## Fe3Ni2Pt4 (Imm2)
r2SCAN results
remark: doubtful: it includes the strain energy of another functional's geometry
energy of mixing from Fe5Pt4 and Ni5Pt4 in the I4/mmm structure: -79.03 meV/atom